DFT results

Pd3S (Cmcm), (100) surface, 11.0 Å film / DFT-PBEsol / DOS near E_F (about ±0.2 eV): 0.556 states/eV per atom
HfTaSe2Te2 (P2/m), sheet, 1 layer / r2SCAN+rVV10+SOC / DOS near E_F (about ±0.2 eV): 0.453 states/eV per atom
U2PN2(10-11) surface (P-3m1), 8.7 Å slab / PBEsol+SOC (remark: doubtful: the average over energy may be far from the value at the Fermi level itself, and can even change the other way) / DOS near E_F (about ±0.2 eV): 1.927 states/eV per atom
Hf8Si(100) surface (I4/mmm), 18.6 Å slab / MS0 / DOS near E_F (about ±0.2 eV): 0.939 states/eV per atom